DFT results

- Pb₂S₃ (#14): optB88-vdW density of states within about 0.4 eV of the Fermi energy 0.280 states/eV per atom